Simulation summary

PBEsol run on α-cristobalite SiO2(101) with 4.9 single silanols per nm², band of the antisymmetric Si-O stretch of O bonded to two Si and Y (one mode per cell) at the reacting site after the step Y-O-H* + HfCl4 → Y-O-HfCl3* + HCl (earlier: YCp3 binds at O-H and loses Cp as CpH, then H2O replaces the grafted group's Cp with OH, releasing CpH (twice)), 1.6 nm² cell (remark: not checked against measurements; another conformer than in r2SCAN+rVV10; one OH had gained or lost an atom beforehand, which the equation doesn't show; the product may have lower forms) finished: infrared intensity (per cell, field normal to the surface) = 0.1 km/mol